Simulation summary

Calculations on Na₃Mg₂Al₂F₁₃ (Cm) with r²SCAN yield a density of 2.78 g/cm³, an energy above competing phases of 58 meV/atom and a cohesive energy of 4.84 eV/atom. Calculations on Cu₂ZnHfTe₄ (P4̄2m) with r2SCAN+rVV10 yield a density of 6.71 g/cm³, an energy above competing phases of 50 meV/atom and a cohesive energy of 3.82 eV/atom. Calculations on Co4Zn3Ge3 (C222) with r²SCAN yield a density of 8.01 g/cm³, an energy above competing phases of 205 meV/atom, a cohesive energy of 3.38 eV/atom and a states at Fermi level of 0.36 per eV per atom. Calculations on La₃Ir₂Cu₂Zn₄ (Immm) with r²SCAN yield a density of 9.19 g/cm³, an energy above competing phases of 47 meV/atom, a cohesive energy of 4.07 eV/atom and a states at Fermi level of 0.46 per eV per atom. Calculations on Ti₅Sn₃C₃ (R3m) with r²SCAN yield a density of 6.34 g/cm³, an energy above competing phases of 59 meV/atom, a cohesive energy of 5.81 eV/atom and a states at Fermi level of 0.40 per eV per atom. With GGA-PBEsol, we obtain for β-Li₃N a density of 1.72 g/cm³. In the lab, Li3N (hexagonal, P6/mmm) shows a density of 1.27 g/cm³ (298 K). With r²SCAN, we obtain for MoNi₃Ge₄ (Pm) a density of 8.24 g/cm³, an energy above competing phases of 118 meV/atom, a cohesive energy of 4.50 eV/atom and a states at Fermi level of 0.45 per eV per atom. Calculations on Cd2OCl2 (P-3m1) with r2SCAN+rVV10 yield a density of 5.41 g/cm³ and a cohesive energy of 2.93 eV/atom.